Calculated properties

MnHgSSe (space group R3m) by AM05 (remark: doubtful: it relaxed to a cell whose proportions differ from the given one's by over 8%) → enthalpy of formation -0.4 eV per atom
AlB₅N₆ (space group Amm2) by r²SCAN+rVV10 (remark: doubtful: it includes the strain energy of another functional's geometry) → enthalpy of formation -1.2 eV per atom
Pt₃Cu₆TaTi₂ (space group Pmm2) by DFT-r2SCAN → enthalpy of formation -0.2 eV per atom
Hg₃SnS₃Te (space group Pmm2) by DFT-PBEsol → enthalpy of formation -0.1 eV per atom
ReTe2 (space group P63/mmc) by rVV10 → enthalpy of formation 0.3 eV per atom
NbBiK₂O₆ (space group Pmm2) by MACE-MPA-0 (machine-learned potential) → enthalpy of formation -1.9 eV per atom
Al₃Cu₂ (space group P3̄m1) by PET-OMat-S (machine-learned potential) → enthalpy of formation -0.2 eV per atom
SnTiO₄ (space group P6₃mc) by SCAN (remark: doubtful: it includes the strain energy of another functional's geometry) → enthalpy of formation -2.3 eV per atom
VZrC₂ (space group R3̄m) by PET-OMat-S (machine-learned potential) → enthalpy of formation -0.6 eV per atom
PtCdF₆ (space group R3̄) by SevenNet-l3i5 (machine-learned potential) → enthalpy of formation -1.7 eV per atom
hafnium carbide (space group P6₃/mmc), initial structure: NiAs type by DFT-PBEsol → enthalpy of formation -0.5 eV per atom; vs experiment: HfC (Fm-3m): formation enthalpy = -52.3 kcal/mol, or -1.13 eV/atom (298 K)
NiPd (space group P-3m1) by SevenNet-l3i5 (machine-learned potential) → enthalpy of formation 0.1 eV per atom